Calculated properties

Be4CsP3 (P4/mmm, no. 123) was studied in DFT-r2SCAN, where its mean atomic volume equals 17.1 A^3/atom.

RhAc (P63/mmc, no. 194) was studied in DFT-PBEsol, where its mean atomic volume equals 26.1 A^3/atom.

Ru6Ni29Pr7 (P-6, no. 174) was studied in DFT-r2SCAN, where its mean atomic volume equals 14.5 A^3/atom.

Ti2Sc2Mg2O9 (P-3c1, no. 165) was studied in DFT-HSE06, where its mean atomic volume equals 10.7 A^3/atom.

La3DyNi4 (P3m1) was studied in DFT-r2SCAN, where its mean atomic volume equals 25.2 A^3/atom.

Sn2AlLiF12 (R-3, no. 148) was studied in DFT-r2SCAN, where its mean atomic volume equals 12.2 A^3/atom.

Within r2SCAN+rVV10, MgGaAlTe4 (I-4) is found to have a mean atomic volume of 32.1 A^3/atom.

Pd7Se4 (P21212, no. 18) was studied in DFT-HSE06, where its mean atomic volume equals 17.4 A^3/atom.

Hf3NbSi6As2 (P-1) was studied in DFT-r2SCAN, where its mean atomic volume equals 16.6 A^3/atom.

PdMg2O4 (P4122, no. 91) was studied in r2SCAN+rVV10, where its mean atomic volume equals 10.8 A^3/atom.

Ba2Bi2O5 (P21/m) was studied in r2SCAN+U, where its mean atomic volume equals 21.5 A^3/atom.

Within DFT-r2SCAN, ThAl2SrO6 (P4/mmm, no. 123) is found to have a mean atomic volume of 10.7 A^3/atom.

Nb2AgSe4 (Cm, no. 8) was studied in DFT-r2SCAN, where its mean atomic volume equals 23.0 A^3/atom.

V3C2As2 (P63/mmc) was studied in DFT-r2SCAN, where its mean atomic volume equals 12.1 A^3/atom.

Sn4NiCo3Nb4 (P-43m, no. 215) was studied in DFT-r2SCAN, where its mean atomic volume equals 17.5 A^3/atom.

InAgBaSe3 (Cmcm, no. 63) was studied in r2SCAN+rVV10, where its mean atomic volume equals 25.9 A^3/atom.